[RPBE//rev-vdW-DF2] Hf(CH3O) on the mixed hafnium/nitrogen-terminated HfN (100) surface (remark: the same calculation in rev-vdW-DF2 missed its lab check): formation energy referenced to solid Hf and gas-phase CH4, H2O and H2 = 1.57 eV
[HSE06 ΔSCF on r2SCAN geometries] amorphous Ga-Zn mixed oxide with a molar Ga-to-Zn ratio of 5:1, O atom (neighbours Ga at 1.84 Å (which has 4 O), Ga at 1.93 Å (5 O), Zn at 1.97 Å (4 O)), non-defective cell, melt-quench realization 4 (remark: not checked against measurements; a learned potential made the glass): ΔE_B(O 1s) with respect to the pristine-film O average = -0.34 eV